DFT results

aqueous cleavage of the Si-O bond of Si(OH)2-O in the ring Si(OH)2O(SiH2O)4 (a cluster model of SiO2) by HF2⁻, 3 further explicit waters, etchant at 1 mol/L, associative path; ωB97M-V/SMD//B3LYP-D4 (remark: this method missed its lab check); ΔG‡ component at 25 °C from the electronic energy in vacuum: -98.4 kJ mol⁻¹; continuum solvation component of the Gibbs free energy barrier at 25 °C: 68.5 kJ mol⁻¹; vibrational zero-point term in the activation Gibbs energy at T = 25 °C: 13.3 kJ mol⁻¹; thermal enthalpy contribution to ΔG‡ at 25 °C: -5.1 kJ mol⁻¹; entropic barrier −TΔS‡ at 25 °C: 68.9 kJ mol⁻¹
Ti-doped Rh Σ5 (310)[001] symmetric tilt grain boundary (fcc), substituting on the most open Rh site, one solute atom per 0.91 nm²; r²SCAN (remark: this method missed its lab check); energy of the segregated solute minus that of the solute on a substitutional site in bulk Rh: 0.08 eV
Cu₂O(100) with bridging OH at an areal density of 5.6/nm², standing in for copper's native oxide, reaction O-H* + Hf(NMe2)4 → O-Hf(NMe2)3* + HNMe2 (Hf(NMe2)4 = tetrakis(dimethylamido)hafnium) at a full inhibitor layer of bis(dimethylamino)dimethylsilane (bound by SiMe2(NMe2)2 + H* → SiC4H12N* + C2H7N; 1.4 per nm²), less one molecule per cell,, 1.43 nm² cell; r2SCAN+rVV10 (remark: not checked against measurements; the separated products may be too high); reaction energy between isolated reactants and isolated products: -1.86 eV
gas-phase reaction TaF5 + NH3 → TaF4(NH2) + HF; transition-state theory on ωB97M-V//PBE0-D3(BJ) (remark: not checked against measurements; the saddle lies below the separated products; the barrier from the reactants' complex may be much higher); common logarithm of the pseudo-unimolecular rate constant in s⁻¹ at 200 °C with the co-reactant at 100 Pa: -2.2; common logarithm of the pseudo-unimolecular rate constant in s⁻¹ at 300 °C with the co-reactant at 100 Pa: -1.2; common logarithm of the pseudo-unimolecular rate constant in s⁻¹ at 400 °C with the co-reactant at 100 Pa: -0.6